Computed values

- KIn4 (space group I4/mmm): r²SCAN+rVV10 atomic volume 29 Å³ per atom
- RuN2 (space group Pnnm): DFT-r2SCAN total magnetic moment per atom 0.0 μ_B/atom